Computed values

crystal; symmetry; method; formation energy from the elements [eV atom⁻¹]
Heusler Ru2TiSn; Fm-3m; HSE06+D3; -1.0